Within CCSD(T) with measured sublimation enthalpies, the reaction WBr5(g) + 15/17 (CH3)3CNH2(g) → W(s) + 20/17 CH3CCH(g) + 0.4412 N2(g) + 5 HBr(g) is found to have a reaction enthalpy at 298 K of 3.63 eV.
Within DFT-r2SCAN, TiO₂(101) surface [I4₁/amd, tetragonal] (anatase structure, 17.6 Å slab, relaxed in the 1×1 cell, cut between atomic planes 1.18 Å apart, with O outermost on both sides) (remark: may depend on the slab's thickness; may be a surface state) is found to have an ionisation potential (vacuum level minus highest occupied level) of 7.64 eV.
A C atom (bonded to 3 H and Al; C-Al 1.96 Å) of intact adsorbed AlMe3 on clean monoclinic HfO₂(-111) surface (θ = 0.76 nm⁻²) was studied in r2SCAN ΔSCF on r2SCAN+rVV10 geometries (remark: its lab check passed, but had no case like this), where its binding energy Eb of the carbon 1s level with respect to the vacuum level of the surface without adsorbates (calibrated to one measured line) equals 288.00 eV.
Within ωB97M-V/SMD//B3LYP-D4, the second intermediate species formed when an aqueous H₂F₃⁻ ion breaks the silicon–oxygen bond of the SiO₂ model compound Si(OH)F₂-OSi(OH)₃ (3 further explicit waters, etchant at 1 mol/L, associative path; at this point: adduct) is found to have a Si-O Wiberg bond order (bond to the leaving group) of 0.71, an intrinsic atomic orbital (IAO) charge on the Si center of 2.04 e and a q_IAO(leaving O) of -1.03 e.
the reaction RuOF4* → RuF4* + O* on Ru(0001) precovered with 4.9 C2H5 per nm² (1.02 nm² cell) was studied in r2SCAN+rVV10//rev-vdW-DF2 (remark: the same calculation in rev-vdW-DF2 missed its lab check on clean surfaces' barriers; the layer has a lower arrangement that the search missed; the saddle has no imaginary mode on a rigid slab; the search may have missed a lower arrangement of the layer; any barrier to entering the layer is left out), where its ETS relative to the gas-phase reactant equals -5.36 eV.
Within optB88-vdW//rev-vdW-DF2, the reaction Ir(hfac)(CO)2* + O* → Ir(hfac)(CO)* + CO2* on Ir(211) (hfac: hexafluoroacetylacetonate) (remark: the same calculation in rev-vdW-DF2 missed its lab check; only an estimate, as no saddle converged) is found to have an Ea relative to separately adsorbed reactants of 1.85 eV.
Within BEEF-vdW on rev-vdW-DF2 geometries, an ordered monolayer of the amine C6H7N (R-NH2 → RNH2*, R = phenyl) on clean rutile GeO₂ (110) surface (3.74 molecules per square nanometre, with 2 in the computational cell) (remark: this kind of calculation missed its lab check; sensitive to the slab's thickness; such changes were mostly too negative; not every molecule is bonded to the surface) is found to have a change in work function after coating, taken as the vacuum-level step with band bending neglected of -2.84 eV.
Within ωB97M-V/C-PCM//B3LYP-D4, aqueous-phase Si–O bond scission by H₃PO₄ + H₃O⁺ in the SiO₂ model cluster Si(OSiH₃)₃-OH (extra explicit H2O: 3, etchant: 1 mol/L, preassociated, mechanism: associative) (remark: this method missed its lab check) is found to have a ΔGRC relative to isolated reactants (T = 25 °C) of 33.4 kJ mol⁻¹, a ΔG at 25 °C from the separated reactants to the first transition state (Si–O bond formation with hydrogen transfer) of 77.3 kJ mol⁻¹, a free energy ΔG of the reaction intermediate referenced to infinitely separated reactants (adduct, 25 °C) of 71.6 kJ mol⁻¹ and a Gibbs free energy of the product complex relative to the separated reactants at 25 °C of 28.4 kJ mol⁻¹.
One impact of a neutral 25 eV Kr atom on Br/Si(100)-(2×1) (two Br per dimer, one on each atom) (normal incidence at 0 K, aimed 0.1 Å off the highest Si, the path missing an Br 2.1 Å above the top by 0.77 Å and a top-level Si by 0.10 Å, z measured downward from the host's highest atom, negative above it) was studied in r2SCAN molecular dynamics (remark: one trajectory, not a mean), where its ΔE_pot(t = 1.3 fs) equals -0.02 eV, its ΔE_pot(t = 9.8 fs) equals 0.04 eV, its ΔE_pot(t = 18.4 fs) equals 0.69 eV, its ΔE_pot(t = 27.3 fs) equals 4.55 eV, its ΔE_pot(t = 38.4 fs) equals 11.62 eV and its ΔE_pot(t = 41.3 fs) equals 10.41 eV.
(Zn, W) co-doped anatase TiO₂ (1 Zn_Ti + 1 W_Ti in 16 f.u.) (minimum-energy arrangement among those tried, cell and ions relaxed to zero stress, Pmm2, a ≤ b along the undistorted anatase axes) was studied in r2SCAN+rVV10 (remark: not checked against measurements; includes local shifts around the defects), where its mean polar displacement Δ_Ti along a equals 0.000 Å, its b component of the average Ti polar displacement equals 0.000 Å, its avg. Ti polar shift ∥ c equals 0.007 Å and its P_ionic from formal oxidation states equals 1.8 μC/cm2.
An In atom (neighbours O at 2.08, 2.13, 2.18 and 2.29 Å; H at 1.81 Å; nearest metal In at 3.09 Å; 1.81 Å from the defect) at an O vacancy holding one H (charge +1; as H on metal; the missing O was bonded to 3 In and 1 Zn; nearest metals In at 2.0 Å, In at 2.3 Å, Zn at 2.6 Å, In at 2.7 Å and In at 3.6 Å) in amorphous In-Zn oxide (In:Zn = 1:3) was studied in LAK ΔSCF on r2SCAN geometries (remark: not checked against measurements; a learned potential made the glass; without the cell's charged background, about 0.2 eV higher per unit of positive charge), where its indium 3d core-level binding energy minus its mean value in the film without defects equals 0.18 eV.
Within PBEsol on HSE06 geometries, the Ti–C complex (Ti_Ga–C_O) in beta-Ga₂O₃ (charge 0, spin 1/2, on the Ga site with 6 O at a mean 2.00 Å and the O site with 3 Ga at a mean 1.87 Å, about Cs symmetry, nucleus: O with 2 Ga at 1.85 to 2.00 Å and 1 Ti at 1.92 Å, 2.89 Å from the atom with the most spin, mean of 2 alike) (remark: this charge is never the stable one) is found to have an isotropic ¹⁷O hyperfine constant A_iso of -0.63 MHz, a uniaxial hyperfine constant b of the oxygen-17 nucleus (A∥ = a + 2b) of -3.99 MHz and a Voronoi spin population of the atom of 0.024 electrons.
Within optB86b-vdW on r2SCAN geometries, Pd on Si's site in NbSi2 [P6222] (remark: not checked against measurements) is found to have a defect formation energy of dissolved Pd, chemical potentials fixed by bulk Pd and bulk Si of 1.00 eV.
A Mg atom (bonded to 7 C, and to Ge of the surface) of intact adsorbed MgCp2 on bare Ge(100), with buckled dimers (p(2×2)) (coverage 0.78 per nm²) was studied in r2SCAN on r2SCAN+rVV10 geometries (remark: partly dissociated, with a bond stretched by over 18%), where its atoms-in-molecules (AIM) charge on Mg in the ground state equals 1.59 e, its Bader charge of Mg with the core hole (hole charge included) equals 1.68 e and its core-hole-induced increase in the adsorbate's Bader electron count (overestimates CT) equals 0.56.
Within B2GP-PLYP-D3(BJ)//ωB97X-D3(BJ), the gas-phase dissociation Sc(NH2)(NEtMe)2 → Sc(NEtMe)2 + NH2 (remark: not checked against measurements) is found to have a ΔE_diss(0 K) of 4.33 eV.
Within RPBE//r2SCAN+rVV10, the reaction Y* + 3 F* + 2 Sn(acac)2(g) → YF(acac)2(g) + 2 SnF(acac)(g) at the added Y atom (originally bonded to 6 F) on YF₃(010) slab with one more YF₃ unit (1.66 nm^2 surface supercell) (remark: r2SCAN+rVV10 missed its lab check on which materials etch) is found to have an overall reaction energy per removed atom of 0.03 eV.
Within r2SCAN+rVV10//rev-vdW-DF2, the reaction CoH(PF3)4* → Co(PF3)4* + H* on Co/Si-terminated CoSi(100) precovered with 5.1 CH3 per nm² (1.56 nm² cell) (remark: the same calculation in rev-vdW-DF2 missed its lab check on clean surfaces' barriers; the barrier may be too high, as the path starts above the reactants' lowest state; the slab's lower magnetic state isn't used) is found to have an ETS relative to the gas-phase reactant of 0.48 eV.
Within DFT-r2SCAN, an O atom (bonded to 4 In; 2.76 Å from the defect) at interstitial H (charge -1; as H on metal; nearest metals Zn at 1.7 Å, In at 1.9 Å, In at 2.3 Å, In at 3.1 Å and In at 3.4 Å) in a-In-Zn-O (cation ratio In:Zn = 5:1) (remark: not checked against measurements; a learned potential made the glass; usually not the lowest form at this charge; without the cell's charged background, about 0.2 eV higher per unit of positive charge; with the core hole its sign may differ) is found to have an initial-state contribution to the O 1s binding energy shift from the average over O atoms in the defect-free film of 0.27 eV and an initial-state chemical shift of the O 1s XPS binding energy from the same atom's defect-free value of 0.03 eV.
Within DFT-HSE06, As_Ga close to the Al₂O₃–In₀.₅Ga₀.₅As(001) interface, In₀.₅Ga₀.₅As As-terminated (top interface Al₂O₃/In₀.₅Ga₀.₅As(001) with As termination, no. 1, 2.3 Å on the In₀.₅Ga₀.₅As side) (remark: one site in one model; one charge is only metastable; this method missed its lab check) is found to have a (0/-1) charge transition level above the VBM of In₀.₅Ga₀.₅As of 1.27 eV, a (0/-2) charge transition level above the VBM of In₀.₅Ga₀.₅As of 1.03 eV and a (-1/-2) charge transition level above the VBM of In₀.₅Ga₀.₅As of 0.79 eV.
Within DFT-HSE06, N on C's site next to S on C's site in 4H-SiC [P63mc] (4H polytype, charge 0, spin 1/2, on the hexagonal site of C and the quasi-cubic site of C, about Cs symmetry, nucleus: S with 4 Si at 2.15 to 2.46 Å, part of the defect, 2.33 Å from the atom with the most spin) (remark: probably depends on the cell's size; the isotropic part lacks core polarization) is found to have an isotropic ³³S hyperfine constant of 35.1 MHz and a ³³S axial hyperfine coupling constant b (where A∥ = a + 2b) of 1.73 MHz.
The band of the antisymmetric W-F stretch of F bonded to Mo and W (2 modes per cell) at the reacting site after the step WF5* → WF4* + F* (earlier: WF6 dissociates at its bond to F) on bare Mo(110) surface (supercell cross-section 1.1 nm²) was studied in r2SCAN+rVV10 (remark: other bonds also changed, which the equation doesn't show; the product may have lower forms), where its avg. bond length (stretching bonds) equals 1.968 Å and its Cartesian force constant of the bonded pair projected onto the bond axis equals 13.9 eV/Å².
Within DFT-r2SCAN, a Ga atom (bonded to 4 O; 3.52 Å from the defect) at an O vacancy (charge 0; the missing O was bonded to 2 Ga and 1 Zn; nearest metals Ga at 1.4 Å, Ga at 1.7 Å, Zn at 2.3 Å, Ga at 3.1 Å and Ga at 3.1 Å) in amorphous Ga-Zn oxide (Ga:Zn = 2:1) (remark: such values missed their lab check; a learned potential made the glass) is found to have a C_Q (e²qQ/h) of ⁷¹Ga of 25.0 MHz and an EFG asymmetry parameter η of 0.58.
Within PBEsol on HSE06 geometries, Cr incorporated on the Si sublattice (Cr_Si) in zinc-blende SiGe (an ordered alloy, charge 0, spin 1, about Td symmetry, nucleus: Si with 4 Ge at 2.40 Å, 6.79 Å from the atom with the most spin, mean of 12 alike) (remark: may be spin-contaminated) is found to have a Voronoi spin population of the atom of 0.000 electrons.
Within DFT-r2SCAN, germanium-doped GaP (F-43m) with a dopant concentration of 7.7×10²⁰ atoms/cm³ (3.12% of the phosphorus replaced) (periodic dopants in charge state q = 0, undoped lattice parameters from r2SCAN, w/o SOC) (remark: the same calculation in HSE06 missed its lab check) is found to have an optical effective mass of holes m*_opt of 0.460 m0 and an unscreened plasma frequency of 1.52 eV.